DFT results

hexagonal BaPdO₃ in P6₃mc, no. 186, (101̄0) face, 14.7 Å thin film | DFT-r2SCAN | electron affinity 2.2 eV
SnHgS2 in P-1, (001) surface, 9.2 Å film | r²SCAN+SOC | electron affinity 5.9 eV
KScSe2 in R-3m, (11-20) surface, 9.9 Å film | DFT-HSE06 | electron affinity 2.5 eV
monoclinic CoSbS₃ in C2/m, no. 12, atomically thin sheet, 2-layer-thick film | r²SCAN+rVV10 | electron affinity 5.2 eV